Within r2SCAN+SOC, the neutral hydrogen interstitial in Hf10PtSb5 (space group #5) (periodic cell with 32 atoms) is found to have an average DOS within approximately ±0.4 eV of the Fermi level of 0.556 states/eV per atom.
Au5In2 (space group #15) was studied in AM05, where its average DOS within approximately ±0.4 eV of the Fermi level equals 0.277 states/eV per atom.
A neutral vacant yttrium site (site 2 of 2) in Y3GeTe2 (space group #71) (periodic cell with 30 atoms) was studied in SOGGA, where its average DOS within approximately ±0.4 eV of the Fermi level equals 0.261 states/eV per atom.
Hf3Cu4SiGe (space group #174) was studied in HSE06, where its average DOS within approximately ±0.4 eV of the Fermi level equals 0.244 states/eV per atom.
Zinc-site gallium in Y6RhZn (space group #12) (1/4 substitution) was studied in HSE06, where its average DOS within approximately ±0.4 eV of the Fermi level equals 0.909 states/eV per atom.
Neutral antisite iron on the nickel sublattice (site 4 of 4) in MnFePd2Ni4 (space group #25) (periodic cell with 32 atoms) was studied in r2SCAN, where its average DOS within approximately ±0.4 eV of the Fermi level equals 0.541 states/eV per atom, its spin polarisation in the vicinity of the Fermi level equals -49.18 %, its net spin magnetic moment per cell equals 44.32 μ_B and its highest spin moment of any atom equals 3.777 μ_B.
A neutral vacant yttrium site (site 3 of 3) in Y5C (space group #166) (periodic cell with 24 atoms) was studied in HSE06, where its average DOS within approximately ±0.4 eV of the Fermi level equals 0.998 states/eV per atom.
Palladium-site gold in Zr3PtPd2Al3 (space group #157) (1/6 substitution) was studied in PBEsol, where its average DOS within approximately ±0.4 eV of the Fermi level equals 0.653 states/eV per atom.
Within LDA, a neutral Ge vacancy in Ca2Cu3Ge (space group P63/mmc) (36-atom cell) is found to have an average DOS within approximately ±0.4 eV of the Fermi level of 0.431 states/eV per atom.
La4Au3Ag (space group Pm) was studied in MS-B86bl, where its average DOS within approximately ±0.4 eV of the Fermi level equals 0.847 states/eV per atom.
Within PBEsol, Au3Ag7Sn (space group #156) is found to have an average DOS within approximately ±0.4 eV of the Fermi level of 0.287 states/eV per atom.
Within PBEsol, a neutral vacant zinc site (site 1 of 4) in CaSc2Zn9 (space group #12) (periodic cell with 36 atoms) is found to have an average DOS within approximately ±0.4 eV of the Fermi level of 0.627 states/eV per atom.
Within MS-B86bl, the neutral nitrogen interstitial in Fe6GaGe (space group #187) (periodic cell with 24 atoms) is found to have an average DOS within approximately ±0.4 eV of the Fermi level of 0.617 states/eV per atom, a spin polarisation in the vicinity of the Fermi level of -21.41 %, a net spin magnetic moment per cell of 40.49 μ_B and a highest spin moment of any atom of 2.452 μ_B.
A neutral vacant chromium site in PdCr2Te4 (space group #141) (periodic cell with 28 atoms) was studied in mTASK, where its average DOS within approximately ±0.4 eV of the Fermi level equals 0.486 states/eV per atom, its spin polarisation in the vicinity of the Fermi level equals -18.26 %, its net spin magnetic moment per cell equals 20.02 μ_B and its highest spin moment of any atom equals 3.734 μ_B.
Ti5V3Al2N6 (space group #156) was studied in PBEsol, where its average DOS within approximately ±0.4 eV of the Fermi level equals 0.515 states/eV per atom, its Voigt–Reuss–Hill shear modulus equals 151.6 GPa, its isotropic Young's modulus in the Voigt–Reuss–Hill (VRH) scheme equals 369.8 GPa, its c11 equals 424.9 GPa, its c12 equals 126.7 GPa and its c13 equals 122.7 GPa.
Within r2SCAN, platinum-site copper in MgCu2-type BaPt2 (1/16 substitution) is found to have an average DOS within approximately ±0.4 eV of the Fermi level of 0.427 states/eV per atom.
YPtAg2 (space group #139) was studied in MS1, where its average DOS within approximately ±0.4 eV of the Fermi level equals 0.295 states/eV per atom.
Ruthenium-site niobium in LiAg3Ru2O6 (space group #12) (1/6 substitution) was studied in r2SCAN (remark: doubtful: two programs disagree under PBEsol), where its average DOS within approximately ±0.4 eV of the Fermi level equals 0.198 states/eV per atom, its net spin magnetic moment per cell equals 9 μ_B and its highest spin moment of any atom equals 1.295 μ_B.
LaRu2GeP (space group #107) was studied in HSE06, where its average DOS within approximately ±0.4 eV of the Fermi level equals 0.323 states/eV per atom.
Neutral antisite niobium on the tin sublattice (next to 1 Hf, 4 Nb and 4 Zr) in HfZrNb2Sn2 (space group #107) (periodic cell with 30 atoms) was studied in N12, where its average DOS within approximately ±0.4 eV of the Fermi level equals 0.676 states/eV per atom.
Nb substituting for Al in Pt3Al (space group I4/mcm) (12.5% Nb) was studied in r2SCAN, where its average DOS within approximately ±0.4 eV of the Fermi level equals 0.490 states/eV per atom.
Within r2SCAN+SOC, platinum-site molybdenum in L1₁-ordered PtCu (1/16 substitution) is found to have an average DOS within approximately ±0.4 eV of the Fermi level of 0.535 states/eV per atom.
A neutral vacant iodine site (site 3 of 3) in CuI3 (space group #2) (periodic cell with 32 atoms) was studied in PBEsol, where its average DOS within approximately ±0.4 eV of the Fermi level equals 0.600 states/eV per atom.
Within PBEsol, a neutral Ta vacancy (next to 6 Mo and 8 Ta) in Ta3Mo2 (space group R-3m) (35-atom cell) is found to have an average DOS within approximately ±0.4 eV of the Fermi level of 0.844 states/eV per atom.